formula, symmetry, theory, lightness (L*), CIE 1976 a* coordinate, "CIELAB b* (+ yellow, − blue)", CIELAB chroma
Rh2Pt2Zn, "C2/m, monoclinic", r²SCAN, 88, 0.00, 2, 2
ScPdPtIn, "F-43m, cubic", r²SCAN, 70, 17, 9, 19
ordered Mg2In0.5Ga2.5, "P4/mmm, tetragonal", r²SCAN, 93, 0.00, -2, 2
Y2Pt9Al16, "Immm, orthorhombic", r²SCAN, 76, 2, 6, 7
Y8P3NS3, R-3m, r²SCAN, 50, 14, -11, 18
W4Al11, "P-1, triclinic", r²SCAN, 74, 0.00, 0.00, 0.00
Ba2SrPt2, "P4/mbm, tetragonal", r²SCAN, 67, -3, -4, 5
Mg3Pd3Au2, "Pmmm, orthorhombic", r²SCAN, 83, 2, 4, 5
TaPd5Zn, "P4/mmm, tetragonal", r²SCAN, 83, -5, 1, 5
NbO-type molybdenum mononitride, -, r²SCAN, 77, 7, -4, 8
TbCd3, P63/mmc, r²SCAN, 82, -2, 5, 5
Ta2CrB6, "P6/mmm, hexagonal", r²SCAN, 81, 1, 4, 5
ZrCu7Ga5, Imm2, r²SCAN, 79, 5, 2, 5
BaCa2Au3, Cmmm, r²SCAN, 69, 16, 15, 21
Ti6CO2, "Pnnm, orthorhombic", r²SCAN, 75, -1, 2, 2
TaCu5Au4, "P4/mmm, tetragonal", r²SCAN, 82, -3, 6, 7